Simulation summary

According to r²SCAN, Fe3Al8 [C2/c, monoclinic] has a ρ_calc of 4.27 g/cm^3, a decomposition energy (negative if stable) of 10 meV/atom, a cohesive energy per atom of 4.11 eV/atom and a DOS(E_F) of 0.25 per eV per atom.
At the r²SCAN level, LiZr2N3 [P3112, trigonal] shows a ρ_calc of 5.45 g/cm^3, a decomposition energy (negative if stable) of 43 meV/atom and a cohesive energy per atom of 6.21 eV/atom.
At the r²SCAN level, Ti2GeO6 [Cc, monoclinic] shows a ρ_calc of 3.66 g/cm^3 and a cohesive energy per atom of 6.10 eV/atom.
At the r²SCAN level, RuIrSb2Te2 [P21/c] shows a ρ_calc of 9.77 g/cm^3, a decomposition energy (negative if stable) of 78 meV/atom and a cohesive energy per atom of 4.19 eV/atom.
According to r²SCAN, Eu6ClF13 [P3, trigonal] has a ρ_calc of 6.06 g/cm^3, a decomposition energy (negative if stable) of 24 meV/atom, a cohesive energy per atom of 5.39 eV/atom and a DOS(E_F) of 1.50 per eV per atom.
At the rev-vdW-DF2 level, I-Cu2WS4 [I-42m] shows a ρ_calc of 4.90 g/cm^3 and a decomposition energy (negative if stable) of 56 meV/atom.
At the r²SCAN level, PbHf24Si7O64 [P-42m, tetragonal] shows a ρ_calc of 9.27 g/cm^3, a decomposition energy (negative if stable) of 68 meV/atom and a cohesive energy per atom of 7.37 eV/atom.
According to r2SCAN+rVV10, OsAsSe [P21/c] has a ρ_calc of 10.78 g/cm^3, a decomposition energy (negative if stable) of 22 meV/atom and a cohesive energy per atom of 5.09 eV/atom. As measured, it has a density of 10.77 g/cm³ (arsenopyrite type, 298 K, X-ray density).
According to r²SCAN, SrW6O12 [R-3, rhombohedral] has a ρ_calc of 9.85 g/cm^3, a decomposition energy (negative if stable) of 21 meV/atom and a cohesive energy per atom of 6.61 eV/atom.
At the r²SCAN level, NaMg6Hf11Cd3ZnB30 [P31m] shows a ρ_calc of 7.38 g/cm^3, a decomposition energy (negative if stable) of 65 meV/atom, a cohesive energy per atom of 5.90 eV/atom and a DOS(E_F) of 0.11 per eV per atom.
According to r²SCAN, CaHf(BO3)2 [R-3, rhombohedral] has a ρ_calc of 4.97 g/cm^3, a decomposition energy (negative if stable) of -2 meV/atom and a cohesive energy per atom of 6.98 eV/atom.
At the HSE level, NaMn6Ti8O24 [Pmmm, orthorhombic] shows a ρ_calc of 4.57 g/cm^3 and a decomposition energy (negative if stable) of 58 meV/atom.
At the r²SCAN level, Be4GeSi3N8 [P1, triclinic] shows a ρ_calc of 3.70 g/cm^3, a decomposition energy (negative if stable) of 5 meV/atom and a cohesive energy per atom of 5.70 eV/atom.
According to r2SCAN+rVV10, WRe3ON7H4 [Pm, monoclinic] has a ρ_calc of 9.83 g/cm^3, a decomposition energy (negative if stable) of 1 meV/atom and a cohesive energy per atom of 5.35 eV/atom.
According to r²SCAN, B2AsP [Cmmm] has a ρ_calc of 3.97 g/cm^3, a decomposition energy (negative if stable) of 162 meV/atom and a cohesive energy per atom of 4.80 eV/atom.
According to r²SCAN, Sc3GaO6 [R-3, rhombohedral] has a ρ_calc of 4.39 g/cm^3, a decomposition energy (negative if stable) of 11 meV/atom and a cohesive energy per atom of 6.60 eV/atom.
At the r²SCAN level, Ba2LaSc2O6 [I4/mmm, tetragonal] shows a ρ_calc of 5.66 g/cm^3, a decomposition energy (negative if stable) of 23 meV/atom, a cohesive energy per atom of 6.41 eV/atom and a DOS(E_F) of 0.19 per eV per atom.
According to r²SCAN, Tb2Ni2Zn [Immm, orthorhombic] has a ρ_calc of 9.16 g/cm^3, a decomposition energy (negative if stable) of -14 meV/atom and a DOS(E_F) of 0.57 per eV per atom.
According to r²SCAN, TiNb13ReB30 [P-6m2, hexagonal] has a ρ_calc of 7.13 g/cm^3, a decomposition energy (negative if stable) of 48 meV/atom, a cohesive energy per atom of 6.97 eV/atom and a DOS(E_F) of 0.34 per eV per atom.
At the r²SCAN level, CaAs2O6 [P-31m] shows a ρ_calc of 4.59 g/cm^3, a decomposition energy (negative if stable) of -73 meV/atom and a cohesive energy per atom of 4.70 eV/atom.
At the r²SCAN level, Ni2GaGe3 [R3m] shows a ρ_calc of 7.46 g/cm^3, a decomposition energy (negative if stable) of 39 meV/atom, a cohesive energy per atom of 4.16 eV/atom and a DOS(E_F) of 0.31 per eV per atom.
According to r2SCAN+rVV10, As2S5 [Fdd2, orthorhombic] has a ρ_calc of 2.67 g/cm^3, a decomposition energy (negative if stable) of 65 meV/atom and a cohesive energy per atom of 3.13 eV/atom.
According to r2SCAN+rVV10, RbCu9Sn4 [R-3m] has a ρ_calc of 7.38 g/cm^3, a decomposition energy (negative if stable) of 84 meV/atom, a cohesive energy per atom of 3.69 eV/atom and a DOS(E_F) of 0.39 per eV per atom.
At the r²SCAN level, Ti5Si3O [P63/mcm, hexagonal] shows a ρ_calc of 4.64 g/cm^3, a decomposition energy (negative if stable) of -54 meV/atom, a cohesive energy per atom of 5.79 eV/atom and a DOS(E_F) of 0.53 per eV per atom.
According to r²SCAN, ScInO3 [R3c, rhombohedral] has a ρ_calc of 5.64 g/cm^3, a decomposition energy (negative if stable) of 48 meV/atom and a cohesive energy per atom of 5.80 eV/atom.
At the r²SCAN level, ScCuSb [R3m, rhombohedral] shows a ρ_calc of 6.39 g/cm^3, a cohesive energy per atom of 4.20 eV/atom and a DOS(E_F) of 0.132 per eV per atom.
According to r²SCAN, BeThN2 [Pnma, orthorhombic] has a ρ_calc of 8.70 g/cm^3, a decomposition energy (negative if stable) of 55 meV/atom and a cohesive energy per atom of 6.36 eV/atom. Measurements on BeThN2 (hexagonal) find a density of 9.464 g/cm³ (X-ray density).
According to r2SCAN+rVV10, Nb3Se8I4 [P2/m, monoclinic] has a ρ_calc of 5.16 g/cm^3, a decomposition energy (negative if stable) of 40 meV/atom and a cohesive energy per atom of 3.82 eV/atom.
At the r²SCAN level, AlTi4Ge2AsO16 [Pmma] shows a ρ_calc of 4.89 g/cm^3, a decomposition energy (negative if stable) of 37 meV/atom and a cohesive energy per atom of 5.89 eV/atom.
According to r²SCAN, wolframite-type GaTaO4 has a ρ_calc of 8.19 g/cm^3, a decomposition energy (negative if stable) of -17 meV/atom and a cohesive energy per atom of 6.34 eV/atom.
According to r²SCAN, Ba4Lu6O13 [Iba2] has a ρ_calc of 7.88 g/cm^3, a decomposition energy (negative if stable) of 64 meV/atom and a cohesive energy per atom of 6.54 eV/atom.
According to r2SCAN+rVV10, LiCa2ICl4 [P-1, triclinic] has a ρ_calc of 2.50 g/cm^3, a decomposition energy (negative if stable) of 53 meV/atom and a cohesive energy per atom of 4.00 eV/atom.